short-circuited RuO2(100)/Hf0.5Zr0.5O2(001)/RuO2(100) capacitor with a polar Pca2_1 film and O-terminated electrodes, 4 cation planes thick, ordered alloy, rutile RuO2 strained to fit the film, abrupt single-domain model, polarization counted from cubic fluorite, polarity named as it started; r2SCAN+rVV10 (remark: not checked against measurements); mean bulk cation–anion polar displacement along the out-of-plane direction: 0.29 Å
wurtzite Al0.67Sc0.33N(0001) sandwiched between short-circuited Ti-terminated TiB2(0001) electrodes, 8-cation-plane alloy film, zigzag-chain minority-cation order, AlB2-type TiB2 strained to match, abrupt contacts, single-domain state; r2SCAN+rVV10 (remark: not checked against measurements); mean bulk cation–anion polar displacement along the out-of-plane direction: 0.50 Å
shorted thin-film capacitor of wurtzite-structured Ga0.67Sc0.33N(0001) with Ti-terminated TiN(111) as top and bottom electrodes, single-domain film of 8 cation layers, zigzag-chain ordering of the minority cation, NaCl-type TiN coherently strained to the film; r2SCAN+rVV10 (remark: not checked against measurements); mean bulk cation–anion polar displacement along the out-of-plane direction: 0.58 Å
short-circuited Pt(111)/HfO2(111)/Pt(111) capacitor with the film in the ferroelectric Pca2_1 phase, thickness 6 cation planes, fcc-Pt strained in plane to the ferroelectric, atomically sharp interfaces, monodomain, polarization with respect to the cubic fluorite phase; r2SCAN+rVV10 (remark: not checked against measurements); mean bulk cation–anion polar displacement along the out-of-plane direction: 0.17 Å
t-BaTiO3(001) (space group P4mm) between Ru-terminated RuAl(001) electrodes in short circuit, 17-cation-layer film, BaO termination, CsCl-structured RuAl strained to the film lattice, abrupt monodomain model; r2SCAN+rVV10 (remark: not checked against measurements); mean bulk cation–anion polar displacement along the out-of-plane direction: 0.14 Å
tetragonal (P4mm) PbTiO3(001) sandwiched between short-circuited V(001) electrodes, 16 cation planes thick, ending in TiO2 below and PbO above, bcc V strained to fit the film, abrupt single-domain model, polarized away from the top interface; r2SCAN+rVV10 (remark: not checked against measurements); mean bulk cation–anion polar displacement along the out-of-plane direction: 0.41 Å
a shorted capacitor of wurtzite GaN (0001) between WSi2(110) electrodes, 8 cation planes thick, tetragonal WSi2 strained to fit the film, abrupt single-domain model; r2SCAN+rVV10 (remark: not checked against measurements); mean bulk cation–anion polar displacement along the out-of-plane direction: 0.64 Å
a shorted capacitor of polar (Pca21) Hf0.5Zr0.5O2 (001) between Mo-ended MoN(0001) electrodes, 8 cation planes thick, ordered alloy, NiAs-type MoN strained to fit the film, abrupt single-domain model, polarization counted from cubic fluorite; r2SCAN+rVV10 (remark: not checked against measurements); mean bulk cation–anion polar displacement along the out-of-plane direction: 0.29 Å
shorted metal/AlN/metal structure ((0001)-oriented wurtzite film, Hf(0001) electrodes), 8 cation planes thick, hcp Hf strained to fit the film, single domain; r2SCAN+rVV10 (remark: not checked against measurements); mean bulk cation–anion polar displacement along the out-of-plane direction: 0.59 Å
a shorted capacitor of wurtzite Al0.75Sc0.25N (0001) between Ti-ended TiB2(0001) electrodes, 8 cation planes thick, ordered alloy with zigzag chains of the rarer cation, AlB2-type TiB2 strained to fit the film, abrupt single-domain model; r2SCAN+rVV10 (remark: not checked against measurements); mean bulk cation–anion polar displacement along the out-of-plane direction: 0.55 Å
a shorted capacitor of wurtzite AlN (0001) between O-ended IrO2(101) electrodes, 8 cation planes thick, rutile IrO2 strained to fit the film, single domain; r2SCAN+rVV10 (remark: not checked against measurements); mean bulk cation–anion polar displacement along the out-of-plane direction: 0.59 Å
t-PbTiO3(001) (space group P4mm) between Ru-terminated RuAl(001) electrodes in short circuit, 17-cation-layer film, TiO2 termination, CsCl-structured RuAl strained to the film lattice, abrupt monodomain model; r2SCAN+rVV10 (remark: not checked against measurements); mean bulk cation–anion polar displacement along the out-of-plane direction: 0.41 Å
short-circuited W(111)/ZrO2(111)/W(111) capacitor with the film in the ferroelectric Pca2_1 phase, 6 cation layers in the film, W (bcc, Im-3m) strained to the film's in-plane lattice, sharp-interface monodomain model, P defined with respect to cubic fluorite; r2SCAN+rVV10 (remark: not checked against measurements); mean bulk cation–anion polar displacement along the out-of-plane direction: 0.17 Å
short-circuited Cu(111)/HfO2(111)/Cu(111) capacitor with the film in the ferroelectric Pca2_1 phase, thickness 6 cation planes, fcc-Cu strained in plane to the ferroelectric, atomically sharp interfaces, monodomain, polarization with respect to the cubic fluorite phase; r2SCAN+rVV10 (remark: not checked against measurements); mean bulk cation–anion polar displacement along the out-of-plane direction: 0.17 Å
zero-bias (short-circuit) wurtzite Al0.67Sc0.33N(0001) capacitor with two SrO-terminated SrIrO3(001) contacts, 8 cation planes thick, ordered alloy with zigzag chains of the rarer cation, cubic perovskite SrIrO3 strained to fit the film, single domain, polarity named as it started; r2SCAN+rVV10 (remark: not checked against measurements); mean bulk cation–anion polar displacement along the out-of-plane direction: 0.50 Å
a shorted capacitor of wurtzite AlN (0001) between LaO-ended LaNiO3(001) electrodes, 8 cation planes thick, cubic perovskite LaNiO3 strained to fit the film, abrupt single-domain model; r2SCAN+rVV10 (remark: not checked against measurements); mean bulk cation–anion polar displacement along the out-of-plane direction: 0.59 Å
Au(111)/wz-ZnO(0001)/Au(111) heterostructure under short-circuit conditions, film thickness 8 cation planes, face-centered cubic gold strained in-plane to match the film, atomically sharp interfaces, single-domain state; r2SCAN+rVV10 (remark: not checked against measurements); mean bulk cation–anion polar displacement along the out-of-plane direction: 0.63 Å
a shorted capacitor of wurtzite Al0.67Sc0.33N (0001) between Al(111) electrodes, 8 cation planes thick, ordered alloy with zigzag chains of the rarer cation, fcc Al strained to fit the film, abrupt single-domain model, with 1/3 N added for each outermost cation at its top interface, polarized away from the top interface; r2SCAN+rVV10 (remark: not checked against measurements); mean bulk cation–anion polar displacement along the out-of-plane direction: 0.50 Å
a shorted capacitor of polar (Pca21) ZrO2 (001) between Ru(0001) electrodes, 8 cation planes thick, hcp Ru strained to fit the film, abrupt single-domain model, polarization counted from cubic fluorite; r2SCAN+rVV10 (remark: not checked against measurements); mean bulk cation–anion polar displacement along the out-of-plane direction: 0.29 Å
a shorted capacitor of tetragonal (P4mm) BaTiO3 (001) between TiN(001) electrodes, 17 cation planes thick, ending in TiO2, rock-salt TiN strained to fit the film, abrupt single-domain model; r2SCAN+rVV10 (remark: not checked against measurements); mean bulk cation–anion polar displacement along the out-of-plane direction: 0.14 Å
tetragonal (P4mm) BaTiO3(001) sandwiched between short-circuited Cr(001) electrodes, 16 cation planes thick, ending in TiO2 below and BaO above, bcc Cr strained to fit the film, single domain, polarized away from the top interface; r2SCAN+rVV10 (remark: not checked against measurements); mean bulk cation–anion polar displacement along the out-of-plane direction: 0.14 Å
a shorted capacitor of wurtzite AlN (0001) between SrO-ended SrIrO3(001) electrodes, 8 cation planes thick, cubic perovskite SrIrO3 strained to fit the film, abrupt single-domain model; r2SCAN+rVV10 (remark: not checked against measurements); mean bulk cation–anion polar displacement along the out-of-plane direction: 0.59 Å
shorted thin-film capacitor of wurtzite-structured Al0.75Y0.25N(0001) with Nb-terminated NbN(111) as top and bottom electrodes, 8 cation planes in the film, cation-ordered with zigzag chains of the minority species, lattice mismatch taken up by straining the rock-salt NbN, sharp-interface monodomain model; r2SCAN+rVV10 (remark: not checked against measurements); mean bulk cation–anion polar displacement along the out-of-plane direction: 0.57 Å
tetragonal (P4mm) BaTiO3(001) sandwiched between short-circuited Al(001) electrodes, 16 cation planes thick, ending in TiO2 below and BaO above, fcc Al strained to fit the film, abrupt single-domain model, polarized away from the top interface; r2SCAN+rVV10 (remark: not checked against measurements); mean bulk cation–anion polar displacement along the out-of-plane direction: 0.14 Å